r2SCAN predicts that Ge_Y–Si_Y in C-type yttrium sesquioxide (charge +2, C1 symmetry, further mode above the host's phonon bands: the highest of 3, largest on an O with 1 Ge, 2 Y and 3 O as neighbours) has a harmonic wavenumber of 702 cm-1.